TASK gives a V_N–H complex near the Si3N4/polar Al0.25Ga0.75N interface (1.4 Å inside the a-Si3N4 layer, measured from interface 2 with the N-face (000-1) of Al0.25Ga0.75N) (remark: one site in one model; the passivant doesn't stay bonded at the defect; its depth differs with its charge; the same calculation in HSE06 missed its lab check) a thermodynamic charge-state transition energy (+2/0) from the valence band top of Al0.25Ga0.75N of 2.42 eV. TASK gives an N dangling bond (backed by two Ga and one Al) with added F near the interface of SiO2 on the polar faces of Al0.25Ga0.75N (1.1 Å into the Al0.25Ga0.75N from interface 2, the N face, (000-1), of Al0.25Ga0.75N against SiO2) (remark: one site in one model; a lower structure may be missing; the passivant doesn't stay bonded at the defect; the defect moves or rebonds away from this site; the same calculation in HSE06 missed its lab check) a thermodynamic charge-state transition energy (0/-1) from the valence band top of Al0.25Ga0.75N of 1.28 eV and a thermodynamic charge-state transition energy (-1/-2) from the valence band top of Al0.25Ga0.75N of 1.98 eV.